* Ba3ZrSn2O9 (P4/mmm): DFT-PBE a 4.204 Å, lattice constant c 12.54 Å, calculated density 6.630 g/cc, average nearest-neighbour interatomic distance 2.263 Å, smallest first-neighbour distance of barium 2.943 Å, longest center-to-vertex distance in the Ba coordination polyhedron 2.985 Å
* In2GaAs3 (No. 186), -0.5% biaxial strain parallel to (0001): DFT-PBE a 4.242 Å, lattice constant c 21.16 Å, calculated density 5.277 g/cc, average nearest-neighbour interatomic distance 2.580 Å, smallest first-neighbour distance of arsenic 2.502 Å, longest center-to-vertex distance in the As coordination polyhedron 2.686 Å
* BaZnVO4 (No. 107), under 10 GPa pressure: DFT (LDA) a 3.697 Å, lattice constant c 12.61 Å, calculated density 6.122 g/cc, average nearest-neighbour interatomic distance 1.984 Å, smallest first-neighbour distance of zinc 2.268 Å, longest center-to-vertex distance in the Zn coordination polyhedron 2.268 Å
* Sr2ZrVS6 (No. 164): DFT-PBE a 6.697 Å, lattice constant c 5.931 Å, calculated density 3.674 g/cc, average nearest-neighbour interatomic distance 2.562 Å